First-principles data

- Ba2P7Cl in P21/m: r2SCAN+rVV10 elastic shear modulus 17 GPa, elastic modulus 43 GPa
- GdLuPd2 in Fm-3m: r2SCAN magnetization M 0.00 μB/atom